Calculations on the reaction H2O(g) → OH* + H* (dissociative adsorption; OH goes to the Si atom and H to the Ge atom) at the two atoms of one dimer (bare Si and bare Ge) on otherwise H-covered Si(001)-2×1 (2.36 nm² cell) with ωB97M-V//r2SCAN+rVV10 with a CCSD(T) cluster correction (remark: r2SCAN+rVV10 missed its lab check on barriers) yield an energy barrier measured from the adsorbed state of 0.48 eV, a transition-state energy relative to the separated reactants of -0.28 eV and a reverse activation energy of 2.15 eV.
Calculations on the reaction Si2H6(g) + H* → Si2H5* + H2(g) (exchange with a surface group; the molecule's Si atom gives one of its own H atoms to the leaving group, and takes the surface's) at a surface Si atom on hydrogen-covered (111) surface of silicon (cell area 1.15 nm²) with HSE06-D3(BJ)//r2SCAN+rVV10 (remark: not checked against measurements) yield a reaction barrier with respect to the adsorbed initial state of 2.16 eV, a transition-state energy relative to the separated reactants of 1.84 eV, a reverse activation energy relative to the adsorbed products of 2.37 eV and an overall ΔE‡ including the desorption step (greatest rise from any state to any that follows it) of 2.16 eV.
With ωB97M-V//r2SCAN+rVV10, we obtain for the reaction aniline → NHPh* + H* (by N-H scission) on bare amorphous HfO2 (1.19 nm² cell) (remark: r2SCAN+rVV10 missed its lab check on barriers; one patch of a glass that a learned potential made) a reaction barrier from the adsorbed state of 0.71 eV and a transition-state energy relative to the separated reactants of -1.56 eV.
With r2SCAN+rVV10, we obtain for the reaction O-H* + O-MoCl4* → (O)2MoCl3* + HCl (later ligand exchange; following O-H* + MoCl5 → O-MoCl4* + HCl; the grafted Mo is bonded to one O of the surface) on α-Al$_2$O$_3$(0001), hydroxylated, 15.3 bridging OH groups/nm² (1.37 nm² supercell) (remark: this method missed its lab check on barriers) an activation energy of 0.89 eV.
With RPBE//r2SCAN+rVV10, we obtain for the reaction O-H* + VOCl3 → O-VOCl2* + HCl (first ligand exchange) on SiO$_2$(101) surface (α-cristobalite) bearing 4.9 OH/nm² as single silanols (1.63 nm² supercell) (remark: r2SCAN+rVV10 missed its lab check on barriers) an energy barrier measured from the adsorbed state of 0.46 eV, a transition-state energy relative to the separated reactants of 0.89 eV, a reverse activation energy from the adsorbed products of 0.75 eV and an E$_a$,overall incl. desorption (largest energy increase from any state to a later one) of 0.89 eV.
With optB88-vdW//r2SCAN+rVV10, we obtain for the reaction O-H* + Mo(C6H6)2 → O-Mo(C6H6)(C6H6·H)* on model native oxide of W: a-WO$_3$, 4.1 OH nm⁻² (surface cell area 1.46 nm²) (remark: r2SCAN+rVV10 missed its lab check on barriers; a lower path may exist; a spin crossing wasn't calculated; an electron probably moves on adsorption; may be too low, as electrons probably enter the slab's coarsely sampled conduction band; one patch of a glass that a learned potential made; the adsorbed molecule is an ion; the path was followed in a higher electronic state) a reaction barrier from the adsorbed state of 1.12 eV.
With r2SCAN+rVV10, we obtain for the reaction Ru(EtCp)(NC4H4) → Ru(NC4H4)* + EtCp* (Ru(EtCp)(NC4H4) = (ethylcyclopentadienyl)(pyrrolyl)ruthenium) on bare Cu(111) surface (surface cell area 0.88 nm²) (remark: this method missed its lab check on barriers; a lower, reacted state exists; crowded by its periodic images; the saddle may be that of another motion) a reaction barrier from the adsorbed state of 2.41 eV.
Calculations on the reaction MoOF4 → MoOF3* + F* on clean (100)-oriented TiN surface (surface cell area 1.16 nm²) with r2SCAN+rVV10 (remark: this method missed its lab check on barriers) yield a reaction barrier from the adsorbed state of 1.21 eV and a transition-state energy relative to the separated reactants of -4.05 eV.
Calculations on the reaction HfCp(NMe2)3 → Hf(C5H5)(NMe2)2* + NMe2* (HfCp(NMe2)3 = (cyclopentadienyl)tris(dimethylamido)hafnium) at a full inhibitor layer of CF3COOH (bound by CF3COOH → C2O2F3* + ½ H2; 6.3 per nm²), less one molecule per cell, on bare Ru(0001) surface (surface cell area 1.57 nm²) with optB88-vdW//r2SCAN+rVV10 (remark: not checked against measurements; an unconfirmed saddle; the adsorbed precursor is ionized, so this holds only at about one per cell; the inhibitors move aside, over an unknown barrier) yield a reaction barrier from the adsorbed state of 2.10 eV.
Calculations on the reaction N-H* + N-SiH2I* → (N)2SiH2* + HI (later ligand exchange; following N-H* + SiH2I2 → N-SiH2I* + HI; the grafted Si is bonded to one NH of the surface) on β-phase Si$_3$N$_4$(0001) with surface group densities of 6.0 nm⁻² (NH$_2$) and 6.0 nm⁻² (NH) (1.50 nm² supercell) with RPBE//r2SCAN+rVV10 (remark: r2SCAN+rVV10 missed its lab check on barriers) yield an activation energy of 1.16 eV, a reverse activation energy from the adsorbed products of 0.63 eV and an E$_a$,overall incl. desorption (largest energy increase from any state to a later one) of 1.16 eV.
With r2SCAN+rVV10, we obtain for the reaction PH3 → PH2* + H* on H-passivated Ge(100)-2×1 with each dimer atom bonded to one H (surface cell area 1.28 nm²) (remark: this method missed its lab check on barriers) a reaction barrier from the adsorbed state of 1.35 eV and a transition-state energy relative to the separated reactants of 1.12 eV.
Calculations on the reaction Cl* + H* → HCl(g) (recombinative desorption) at the two atoms of one dimer (Si-Cl and C-H) on otherwise H-covered Si(001)-2×1 (2.36 nm² cell) with r2SCAN+rVV10 (remark: this method missed its lab check on barriers; a lower path may exist) yield an activation energy of 2.93 eV, a reverse activation energy from the adsorbed products of 0.11 eV and an E$_a$,overall incl. desorption (largest energy increase from any state to a later one) of 3.21 eV.